First-principles data

P_Si–H complex near the Si(001)/Si4O5N2 interface, 7.7 Å from interface 1 on the Si side / HSE06 hybrid DFT (remark: one site in one model; not checked against measurements) / binding energy (positive if bound) relative to interstitial H 5.5 Å into the Si (Fermi level at mid-gap of Si): 0.20 eV / binding energy (positive if bound) relative to interstitial H 5.5 Å into the Si (Fermi level at the CBM of Si): 0.74 eV
a Si vacancy near the interface of Si2N2O on Si(001), 0.9 Å into the Si from interface 2, at a site bonded to 1 N + 1 O + 2 Si / TASK (remark: one site in one model; includes a wider rearrangement of the stack; the carrier is trapped on other atoms nearby; a broken-symmetry spin state; the same calculation in HSE06 missed its lab check) / effective correlation energy U (charge -1): 0.47 eV
the reaction CoH(PF3)4* → Co(PF3)4* + H* on Co/Si-terminated CoSi(100) precovered with 2.6 PF3 per nm², 1.56 nm² cell / RPBE//rev-vdW-DF2 / energy of the transition state relative to the gas-phase reactant: 1.59 eV
β-Si3N4(0001) with 6.0 NH2/nm² and 6.0 NH/nm², band of the Si-N stretch of NH2 bonded to Si (mixed with the motion of the slab's own bonds; 4 modes per cell) at the reacting site after the step Mo(CO)6 → Mo(CO)5* + CO, lateral cell size 1.5 nm² / r²SCAN+rVV10 (remark: such values missed their lab check in r2SCAN+rVV10; the product may have lower forms) / harmonic wavenumber (intensity-weighted mean): 849 cm-1 / harmonic wavenumber with D in place of H: 808 cm-1